Simulation summary

| Formula | Space group | Method | Result |
|---|---|---|---|
| AlGa5N6 | R3 | r2SCAN | transverse speed of sound in a polycrystal 4.524 km/s; elastic Debye temperature 667.8 K |
| ordered Ta0.75Nb0.25Se2 | R-3m | rVV10 | elastic constant C33 54.24 GPa; elastic constant C44 6.15 GPa; highest zone-centre vibration of the computed cell 266.8 cm⁻¹; energy of mixing from TaSe2 and NbSe2 in the R-3m structure -1.459 meV/atom; Poisson's ratio (Hill average) 0.289 |